Calculated properties

| Formula | Symmetry | System | Functional | Remark | Result |
|---|---|---|---|---|---|
| elementary step SiI<sub>2</sub>OCH(CH<sub>3</sub>)<sub>2</sub>* → SiIOCH(CH<sub>3</sub>)<sub>2</sub>* + I* over the silicon-terminated (021) facet of C49-phase TiSi<sub>2</sub> (axis convention a < c < b) | - | - | harmonic transition-state theory on r2SCAN+rVV10//rev-vdW-DF2 | the same calculation in rev-vdW-DF2 missed its lab check on barriers; the saddle is mainly another motion than the bond's breaking | decadic logarithm of the forward rate coefficient in s⁻¹ at 200 °C 10.4; decadic logarithm of the forward rate coefficient in s⁻¹ at 300 °C 10.7; decadic logarithm of the forward rate coefficient in s⁻¹ at 400 °C 10.9; log10 of the backward rate constant in site⁻¹ s⁻¹ at 300 °C and unit coverages 3.2 |
| rutile O<sub>2</sub>Ti | - | Os incorporated on the Ti sublattice, M<sub>tot</sub> = 1 μ_B at q = +3, M<sub>tot</sub> = 2 μ_B at q = +2 | DD-r2SCAN | depends on the cell's size; such values missed their lab check | vertical photoluminescence energy for electron capture at charge +3 1.56 eV; vertical optical ionization energy, electron to the conduction band, initial charge state +2 3.03 eV |
| gaseous TeH(SH) | - | name: hydrido(sulfanyl)tellurium | G0W0@ωB97X-D3(BJ)//ωB97X-D3(BJ) | not checked against measurements | BE of occupied level 2 (levels counted from the highest, degeneracies grouped) 9.9 eV; BE of occupied level 3 (levels counted from the highest, degeneracies grouped) 11.5 eV; BE of occupied level 4 (levels counted from the highest, degeneracies grouped) 13.0 eV; BE of occupied level 5 (levels counted from the highest, degeneracies grouped) 14.4 eV; BE of occupied level 6 (levels counted from the highest, degeneracies grouped) 19.6 eV; BE of occupied level 7 (levels counted from the highest, degeneracies grouped) 23.2 eV |
| Ge-I | - | complex of the vacancy and substitutional As, M<sub>tot</sub> = 0 μ_B at q = -1, M<sub>tot</sub> = 1 μ_B at q = -2 | HISS | the spin is unsure; such barriers missed their lab check, and real ones can be far lower | ΔE<sub>b</sub> for electron capture, q = -1 (classical, from potential energy curves along the configuration coordinate) 0.31 eV; E<sub>b</sub> (Marcus), electron capture, q = -1 0.42 eV |
| Al-vacancy defect near the interface of pseudomorphically strained Al<sub>0.5</sub>Ga<sub>0.5</sub>N on GaN(0001) | - | 1.6 Å from interface 1 toward the Al<sub>0.5</sub>Ga<sub>0.5</sub>N interior, Ga-face ((0001)) GaN abutting Al<sub>0.5</sub>Ga<sub>0.5</sub>N, 4 N neighbour shell | DFT-HSE06 | one site in one model; the defect moves or rebonds away from this site; this method missed its lab check | (+3/0) charge transition level above the VBM of GaN 0.87 eV; trap level (+3/0) below E<sub>C</sub> of GaN 2.35 eV; (+3/0) charge transition level above the VBM of Al<sub>0.5</sub>Ga<sub>0.5</sub>N 1.19 eV; trap level (+3/0) below E<sub>C</sub> of Al<sub>0.5</sub>Ga<sub>0.5</sub>N 2.96 eV |
| wurtzite AlN | - | complex of Li incorporated on the Al sublattice and Ge incorporated on the Al sublattice, lowest-energy configuration for each charge state | DFT-HSE06 | not checked against measurements | change in defect formation energy at -1.5% volumetric strain under hydrostatic deformation, charge state 0 68 meV; change in defect formation energy at +1.5% volumetric strain under hydrostatic deformation, charge state 0 -75 meV; strain-induced shift in formation energy under -2% in-plane biaxial strain on (001), charge state q = 0 198 meV; strain-induced shift in formation energy under +2% in-plane biaxial strain on (001), charge state q = 0 -232 meV; E<sub>form</sub>(ε = -1%) − E<sub>form</sub>(ε = 0), uniaxial σ ∥ [100], q = 0, lowest-energy orientation 35 meV; E<sub>form</sub>(ε = +1%) − E<sub>form</sub>(ε = 0), uniaxial σ ∥ [100], q = 0, lowest-energy orientation -42 meV |
| hydroxylated m-ZrO<sub>2</sub>(001) with 7.5 bridging OH/nm² | - | band of the O-H stretch of hydrogen-bonded OH bonded to two Zr (2 modes per cell) at the reacting site before the step O-H* + HfCl4 → O-HfCl3* + HCl, A<sub>cell</sub> = 1.1 nm² | r2SCAN+rVV10 | such values missed their lab check in r2SCAN+rVV10 | intensity-weighted mean harmonic frequency 3542 1/cm; harmonic wavenumber after deuteration (H → D) 2578 1/cm |
| hexagonal Si<sub>2</sub>Ta | P6<sub>2</sub>22 | N hopping between interstitial positions | RPBE on rescaled r2SCAN geometries | not checked against measurements; a lower path may have been missed | E<sub>m</sub> (3D diffusion, without ZPE) 1.00 eV; 3D diffusion barrier with r2SCAN zero-point correction 0.96 eV |
| OH⁻-mediated In–N bond scission in the InN model cluster In(NH<sub>2</sub>)<sub>2</sub>(NH<sub>3</sub>)-NHIn(NH<sub>2</sub>)<sub>2</sub>(NH<sub>3</sub>) in water | - | with 3 extra water molecules treated explicitly, 1 mol L⁻¹ etchant, via hydrolysis | ωB97M-V/SMD//B3LYP-D4 | this method missed its lab check; the change with temperature is unreliable; the metal has fewer neighbors than in many solids, so may react far more easily than its film; the metal may hold too few waters; ωB97M-V's barriers on metals are below measured ones; forms with a further bridge, which can be much lower, were left out | Gibbs free energy of activation ΔG‡ at 80 °C for the greatest climb from the reactants or any previously reached minimum 45.7 kJ/mol; log10 of the per-bond transition state theory rate in s⁻¹ at 80 °C in 1 M etchant 6.1 |
| c-In<sub>2</sub>O<sub>3</sub> | - | complex of Mo incorporated on the In sublattice and Al incorporated on the In sublattice, lowest-energy configuration for each charge state | DFT-HSE06 | its two charges lie on unlike sites or axes; not checked against measurements | ε(3+/2+) − E<sub>v</sub> 1.63 eV |
| amorphous In-Ga-Zn oxide (In:Ga:Zn = 1:4:1) | - | In atom (bonded to 5 O at 2.11 to 2.23 Å), defect-free, quenched sample 4 | DFT-r2SCAN | such values missed their lab check, which had only other elements; a learned potential made the glass | ¹¹⁵In NQCC (C_Q) -149 MHz; quadrupolar asymmetry parameter η<sub>Q</sub> 0.78 |
| orthorhombic HfO<sub>2</sub> | Pca2<sub>1</sub> | complex of Ta incorporated on the Hf sublattice and Sr incorporated on the Hf sublattice, charge -2, spin 1/2, about C1 symmetry, nucleus: Sr with 8 O at 2.27 to 3.05 Å, part of the defect, 3.7 Å from the atom with the most spin | r2SCAN on HSE06 geometries | the electron may be partly the host's own | net spin within the atom's Voronoi cell 0.000 electrons |
| rhenium interstitial in amorphous Ta<sub>2</sub>N | - | initially placed in the largest voids and relaxed, averaged over sites | RPBE on r2SCAN geometries | not checked against measurements; a learned potential made the glass | insertion energy relative to bulk Re 0.71 eV |
| low-cristobalite SiO<sub>2</sub>(101) (single-silanol coverage: 4.9 nm⁻²) | - | band of the O-H stretch of weakly hydrogen-bonded OH bonded to Si (one mode per cell) at the reacting site before the step O-Ru(C5H5)* + H2O → O-Ru(OH)* + CpH (earlier: RuCp2 binds at O-H and loses Cp as CpH), A<sub>cell</sub> = 1.6 nm² | r2SCAN+rVV10 | - | d<sub>avg</sub> of the bonds involved in the stretching mode 0.969 Å; Cartesian force constant of the bonded pair projected onto the bond axis 46.7 eV/Å²; hydrogen-bonding distance r(H···O) 2.22 Å |
| Mo-doped cubic SrTiO<sub>3</sub> (Pm-3m) with 6.25% of the Ti sites substituted (1.0×10²¹ cm⁻³) | - | periodic array of neutral dopants, at the undoped r2SCAN lattice, site symmetry m-3m, no spin-orbit coupling | TASK on r2SCAN geometries | not checked against measurements; another form is close in energy, and other methods may prefer it; its carriers are neither clearly free nor bound | energy of the lowest minority-spin VBM-derived level relative to the undoped VBM -0.152 eV; host VBM character of the lowest VBM-derived minority-spin level 9 %; change in energy with doping of the next-to-lowest level split from the top of the valence band, for minority spin -0.050 eV; minority-spin spectral weight of the second-lowest level of the split valence band edge 90 % |
| bare GaSb(110) | - | etch step (*F)(*SbH)GaF2 → the surface without it + GaF3(g) (GaF3 leaving; once the site has reacted with 3 HF), 1.58 nm² cell | rev-vdW-DF2//r2SCAN+rVV10 | not checked against measurements; no saddle was found | E<sub>a</sub> 1.45 eV |
| gas-phase Cp protonolysis CpTa(CO)4 + HCOOH → Ta(HCOO)(CO)<sub>4</sub> + CpH | - | - | r2SCAN-D4//ωB97X-D3(BJ) | the same calculation in ωB97M-V missed its lab check on transition metals' reaction enthalpies | ΔH<sub>r</sub>(T = 298 K) 70.3 kJ/mol |
| fluorinated wurtzite ZnO (10-10) surface with an F coverage of 11.9 nm⁻² | - | ligand transfer F* + Zn(acac)2 → acac* + ZnF(acac), which hands acac to a top Zn atom (originally bonded to 4 F and 1 O), A = 1.34 nm² per surface cell | RPBE//r2SCAN+rVV10 | not checked against measurements; the surface is metastable, as it has a lower form | initial-state adsorption energy E<sub>ads</sub> (negative values indicate binding) 0.23 eV; energy change of reaction, separated reactants to products after desorption 1.14 eV; reaction energy from the separated reactants to the adsorbed products, before desorption 1.71 eV; energy change on desorption of the gaseous product -0.58 eV; energy change of reaction at infinite separation of reactants and products, using the lowest-energy form of the surface found 1.05 eV |
| β-Ga2O3 | C2/m | Ca on Ga's site next to F on O's site, charge +1, spin 1/2, on the O site with 3 Ga at a mean 1.91 Å and the Ga site with 6 O at a mean 2.00 Å, about C1 symmetry, nucleus: Ga with 4 O at 1.80 to 1.90 Å, 1.9 Å from the atom with the most spin | r2SCAN on HSE06 geometries | the isotropic part lacks core polarization; in a test radical the isotropic part was over 25% off the all-electron value | A<sub>iso</sub>(⁶⁹Ga) -74.0 MHz; anisotropic part (A∥ − a<sub>iso</sub>)/2 of the ⁶⁹Ga hyperfine interaction 1.64 MHz |
| amorphous In-Ga-Zn oxide (In:Ga:Zn = 4:1:1) | - | O atom (bonded to 4 In; 3.92 Å from the defect) (the lower in coupling of 2 such) at two interstitial H from a split H2 (charge 0; as one H on metal and a hydroxyl; the metals nearest to either H are In at 1.8 Å, In at 2.6 Å, In at 2.6 Å, In at 2.6 Å and In at 2.7 Å) | HSE06 on r2SCAN geometries | such values missed their lab check; a learned potential made the glass | C_Q(¹⁷O) 2.69 MHz |
| clean (100)-oriented TiN surface | - | surface Ti atom (bonded to 5 N, and to Cl of the adsorbate; 0.1 Å below the adsorbate-free surface's top heavy atom) beside the adsorbed product of the step AlMe2Cl → AlMeCl* + Me*, coverage = 0.86/nm2 | r2SCAN ΔSCF on r2SCAN+rVV10 geometries | its lab check passed, but had no case like this; the program warned about the relaxation's electronic state; its calibration, in a metal, may not carry over; the product may have lower forms | BE(Ti 2p3/2) relative to the Fermi edge with single-line experimental calibration 454.87 eV |
| 4H-SiC(0001) surface with 1 ML OH (one per outermost Si atom) | - | ordered monolayer of the silanetriol C11H24O3Si (O-H* + R-Si(OH)3 → O-Si(OH)2R* + H2O, R = undec-10-enyl) | rev-vdW-DF2 | this kind of calculation missed its lab check; on the hexagonally stacked one of this polytype's two terraces; the silanes aren't cross-linked | most stable coverage by energy per molecule (among 3.49, 4.07 and 4.88) 3.49 molecules/nm² |
| wurtzite GaN | P6<sub>3</sub>mc | Al incorporated on the Ga sublattice, charge 0, C3v symmetry, local vibrational mode: the highest of 2, 2-fold degenerate, in a phonon gap | DFT-r2SCAN | its lab check passed, but had no case like this | harmonic wavenumber ν̃ 395 1/cm |
| C<sub>2</sub>H<sub>5</sub> adsorbed on the MeCp-precovered Ir(111) surface (1.9 MeCp/nm²) | - | lateral cell area: 1.61 nm² | optB88-vdW//rev-vdW-DF2 | the same calculation in rev-vdW-DF2 missed its lab check on clean surfaces; the clean surface's cell may differ in width | ΔE<sub>ads</sub> relative to the clean surface (positive = weaker adsorption) 0.01 eV |